DFT results

1. HfF₄(100) + 1 HfF₄ unit, reaction Hf* + pyridine(g) → Hf(py)* (py = pyridine) at the added Hf atom (originally bonded to 6 F), surface unit cell of 1.52 nm²: ωB97M-V//r2SCAN+rVV10 (remark: not checked against measurements) reaction energy of the ligand's uptake -1.77 eV
2. an isolated pair of neutral Sc and Se atoms, lowest electronic state found, head-on collision, by centre-of-mass energy: scalar-relativistic ωB97M-V (remark: not checked against measurements) classical turning point at 1000 eV 0.538 Å, classical turning point at 3000 eV 0.3726 Å
3. Mo (Im-3m), in tension along [111], other stresses relaxed: PBEsol true tensile stress at 1% strain 2.77 GPa, true tensile stress at 2.5% strain 6.54 GPa, true tensile stress at 5% strain 11.8 GPa, true tensile stress at 7.5% strain 16.4 GPa, true tensile stress at 10% strain 20.3 GPa, true tensile stress at 12.5% strain 23.2 GPa
4. amorphous In-Ga-Zn oxide (In:Ga:Zn = 5:1:6), O atom (bonded to 2 In and 2 Zn at 1.97 to 2.15 Å), defect-free, quenched sample 2: r²SCAN (remark: such values missed their lab check; a learned potential made the glass; the sign means little, as η is near 1) nuclear quadrupole coupling constant C_Q of ¹⁷O -2.17 MHz, quadrupolar asymmetry 0.91
5. gas-phase reaction PH2(OEt) → PH2(OH) + C2H4: r2SCAN-D4//PBE0-D3(BJ) (remark: not checked against measurements) reaction enthalpy at 298 K 77.6 kJ mol⁻¹
6. adsorbate-free Cu(100) surface, ordered monolayer of the carboxylic acid C19H38O2 (R-COOH → RCOO* + ½ H2, R = octadecyl), 4.51 molecules/nm², 2 per cell: r2SCAN+rVV10 on rev-vdW-DF2 geometries (remark: not checked against measurements) ΔE_rxn per molecule (vs uncoated surface + gas, negative if favourable) -2.65 eV, bare-surface work function Φ_0 4.65 eV
7. Al(110) slab, initially bare, with Cl surface coverage of 1.1 atoms per square nanometre, surface unit cell of 0.90 nm²: r2SCAN+rVV10 (remark: from a provisional projection) mean ICOHP per Cl-Al bond, added Cl with 1 Al neighbors -6.59 eV, avg. Cl-Al bond order from ICOBI, added Cl on 1 Al 0.81
8. the gas-phase dissociative electron attachment e⁻ + Ir(OAc) → Ir⁻ + OAc: PBE0-D3(BJ)//ωB97X-D3(BJ) (remark: not checked against measurements; a ground state's spin is unsure) 0 K thermochemical threshold energy 1.51 eV
9. one Ni atom on free-standing monolayer 1H-MoS₂ with one S vacancy in the top face, under 6% biaxial tensile strain, at the energy maximum along the penetration reaction coordinate: r2SCAN+rVV10 atom height above the monolayer mid-plane -0.01 Å, Bader charge on the Ni atom 0.27 e, Hirshfeld magnetic moment of Ni 0.04 μ_B, N↑ − N↓ 2 μ_B, r_min(Ni–S) 2.01 Å, r_min(Ni–Mo) 2.46 Å
10. transition state of the gas-phase oxidative addition RhCp + CH4 → RhH(CH3)Cp, S = 1 pathway, step 2 of 2: ωB97X-D3(BJ) imaginary-mode wavenumber (magnitude) 133 cm⁻¹, Σq_Hirshfeld (atoms of reactant 1) 0.17 e, spin density summed over the first reactant's atoms 1.79
11. C-decorated hcp Ru (10 9̄ 1̄ 7)/(5 1̄1 6 7) 22° asymmetric GB, lowest-energy decoration found, 6.75 solute atoms per nm²: PBEsol (remark: not checked against measurements) Ē_seg per solute atom from the most stable bulk Ru site, negative if bound -1.37 eV
12. a-Si₃N₄ with an areal density of 4.3 per nm² for NH₂ and 4.3 per nm² for NH, reaction NH2* + BuSH → SBu* + NH3 (BuSH = butanethiol), supercell area 1.16 nm², p_gas = 10 Pa: transition-state theory on HSE06-D3(BJ)//r2SCAN+rVV10 (remark: not checked against measurements; its edge-sharing tetrahedra may be unusually reactive; one patch of a glass that a learned potential made; the slab has a lower form) Arrhenius activation energy for product desorption into the gas phase at 250 °C 0.45 eV, log10 of the desorption rate constant of the gaseous product in s⁻¹ at 250 °C 10.6
13. adsorbed CH₄ on Co/Si-terminated CoSi(100): detailed balance with unit sticking on optB88-vdW//rev-vdW-DF2 (remark: the same calculation in rev-vdW-DF2 missed its lab check on binding energies) log10 k_des(200 °C) in s⁻¹ 11.3, log10 k_des(300 °C) in s⁻¹ 11.6, log10 k_des(400 °C) in s⁻¹ 11.8
14. SiIN(C(CH₃)(NCH₃))(CH₃)* → Me-amd* + SiI* on the Ru/Si-terminated (110) surface of CsCl-type RuSi, Me-amd: N,N'-dimethylacetamidinate: harmonic transition-state theory on optB88-vdW//rev-vdW-DF2 (remark: the same calculation in rev-vdW-DF2 missed its lab check on barriers; the saddle has no imaginary mode on a rigid slab) log10(k_1/s⁻¹), forward step, T = 200 °C 7.0, log10(k_1/s⁻¹), forward step, T = 300 °C 7.9, log10(k_1/s⁻¹), forward step, T = 400 °C 8.6, common logarithm of the rate constant of the back reaction in s⁻¹ per site, at 300 °C and unit coverages 11.9
15. an O vacancy with added 2 F near the interface of amorphous Al2O3 on bixbyite In2O3(001), 1.9 Å into the amorphous Al2O3 from interface 1: HISS (remark: one site in one model; shallow levels aren't counted) stable defect charge q over the entire band gap of bixbyite-type In₂O₃ 0.00 e
16. F on O's site in amorphous In-Ga-Zn oxide (In:Ga:Zn = 1:2:1), at an O site originally bonded to Ga at 1.83 Å, Zn at 1.91 Å, Ga at 1.97 Å, Fermi level at the conduction band minimum, against ½F2 and ½O2: HISS (remark: a learned potential made the glass; not checked against measurements; one site in one model; may include the glass's own relaxation) charged-state formation energy (q = +1) -0.14 eV
17. ligand substitution [Zn(H₂O)₆]²⁺ + C₂H₂N₃⁻ ⇄ [Zn(C₂H₂N₃)(H₂O)₅]⁺ + H₂O in aqueous medium, ligand, in any protonation state: 1,2,4-triazole: ωB97M-V/SMD//B3LYP-D4 with 12 explicit outer waters plus a DLPNO-CCSD(T) correction found without them (remark: the same calculation in ωB97M-V/SMD missed its lab check; the method's mean absolute error on like measurements is 2.3 log units) log10 of the stability constant at 25 °C 4.9
18. m-zirconia, H interstitial, charge 0, spin 1/2, about C1 symmetry, nucleus: Zr with 7 O at 2.05 to 2.30 Å, 5.71 Å from the atom with the most spin: r2SCAN on HSE06 geometries (remark: this charge is never the stable one) local spin population from Voronoi analysis 0.010 electrons
19. clean PtSi(010) surface (MnP-type structure), surface unit cell of area 134 Å²: PBEsol with spin–orbit coupling + Boltzmann transport (remark: the same calculation in r2SCAN missed its lab check on pure metals) surface diffuseness 1 − p (0 = fully specular) 0.315, Δρ·d per surface, thick-film limit, averaged over current directions 8.74 μΩ cm nm, (ρ − ρ_bulk)·d per surface of a thick film, current parallel to [100] 10.89 μΩ cm nm, (ρ − ρ_bulk)·d per surface of a thick film, current parallel to [001] 6.41 μΩ cm nm, drift-momentum loss fraction 1 − p on electron scattering, as calculated before relaxation (specular = 0) 0.322, surface-scattering contribution to the resistivity–thickness product per surface, thick-film limit, for fully diffuse scattering (p = 0) 27.76 μΩ cm nm
20. AlCl₃ adsorbed on F-terminated Si(100)-(2×1) with one F per dimer atom, coverage 0.85 × 10¹⁴ cm⁻², molecular state: rev-vdW-DF2//r2SCAN+rVV10 (remark: not checked against measurements; at best metastable, as a reacted form is lower in r2SCAN+rVV10) ΔE_ads relative to ½ Al₂Cl₆(g) -0.23 eV
21. gas-phase fragmentation [MoCl(CO)₄]⁺ → [MoCl(CO)₃]⁺ + CO: ωB97M-V//ωB97X-D3(BJ) (remark: not checked against measurements; far from the other functionals; a ground state's spin is unsure) E_diss at 0 K 1.15 eV
22. gaseous VI4, name: vanadium tetraiodide: B2GP-PLYP-D3(BJ)//ωB97X-D3(BJ) (remark: not checked against measurements; probably a little low, as the bonds to iodine come out too short) electron affinity (vertical) 2.98 eV
23. Ta((CH3)3CN)(N(CH3)2)3 adsorbed on N-terminated ε-TaN(10-11): optB88-vdW//rev-vdW-DF2 (remark: the same calculation in rev-vdW-DF2 missed its lab check; some starts fell apart, so it may be short-lived) adsorption energy (negative values indicate binding) -4.31 eV, formation energy relative to Ta(s), CH₄(g), NH₃(g) and H₂(g) 3.06 eV
24. bare TiN(100), inhibitor layer of 1-hexyne (bound by BuCCH → C6H9* + ½ H2), 1.78 nm² cell: rev-vdW-DF2//r2SCAN+rVV10 (remark: r2SCAN+rVV10 missed its lab check on layers' densities and losses; its electronic state is in doubt) ΔE_rxn per added molecule, 0 → 0.6 nm⁻² -0.55 eV, ΔE_rxn per added molecule, 0.6 → 1.1 nm⁻² -0.67 eV, ΔE_rxn per added molecule, 1.1 → 1.7 nm⁻² -0.66 eV, ΔE_rxn per added molecule, 1.7 → 2.2 nm⁻² -0.74 eV, ΔE_rxn per added molecule, 2.2 → 3.4 nm⁻² -0.67 eV, ΔE_rxn per added molecule, 3.4 → 3.9 nm⁻² -0.31 eV